HSE06 predicts that neutral V_Cu in trigonal AuCu2Mg3Y3 (P31m, No. 157) (pure-element reservoirs, 27-atom supercell) (remark: doubtful: it includes the strain energy of another functional's geometry) has an E_f of 1.02 eV.
HSE06 gives a neutral O vacancy (next to 2 Nb and 1 V) in VNbO4 (Pmma) (24-atom cell, from the pure elements) (remark: doubtful: it includes the strain energy of another functional's geometry) an E_f of 5.47 eV.
LDA gives a neutral O vacancy (next to 1 Mo) in MoIn2SbO8 (Cmmm) (24-atom cell, from the pure elements) (remark: not the ground state; doubtful: it includes the strain energy of another functional's geometry) an E_f of 4.24 eV.
r2SCAN gives neutral V_F (site 3 of 3) in orthorhombic F8Mn3Zn (C222, No. 21) (pure-element reservoirs, 36-atom supercell) (remark: not the ground state) an E_f of 5.36 eV.
HSE06 gives a neutral Ru vacancy (8-fold site) in Mo2Ru4CuAl (R-3m) (32-atom cell, from the pure elements) (remark: doubtful: it includes the strain energy of another functional's geometry) an E_f of 2.68 eV.
MACE-MPA-0+D3(BJ) (machine-learned potential) gives neutral V_In in triclinic AlGa3InP5 (P1, No. 1) (pure-element reservoirs, 40-atom supercell) an E_f of 2.18 eV.
BEEF-vdW predicts that neutral V_Te (site 2 of 2) in trigonal Se4Ta2Te2W (P3m1, No. 156) (pure-element reservoirs, 36-atom supercell) (remark: doubtful: it includes the strain energy of another functional's geometry) has an E_f of 1.95 eV.
r²SCAN+D3(BJ)-ATM predicts that a neutral Al-on-In antisite in InGa2AlAs4 (I-4) (32-atom cell, from the pure elements) has an E_f of -0.43 eV.
optPBE-vdW gives neutral V_Se (site 3 of 6) in trigonal Cd3MgSe6Zn2 (P3m1, No. 156) (pure-element reservoirs, 48-atom supercell) (remark: doubtful: it includes the strain energy of another functional's geometry) an E_f of 2.09 eV.
PBEsol gives a neutral Cl interstitial in Cs2RbAlCl6 (Fm-3m) (30-atom cell, from the pure elements) an E_f of 0.77 eV.
r²SCAN+SOC gives neutral Pd_i in tetragonal LaPd12Y3 (P4/mmm, No. 123) (pure-element reservoirs, 32-atom supercell) (remark: doubtful: it includes the strain energy of another functional's geometry) an E_f of 1.47 eV.
PBEsol gives neutral V_Ge in trigonal GaGeY (P3m1, No. 156) (pure-element reservoirs, 24-atom supercell) an E_f of 0.60 eV.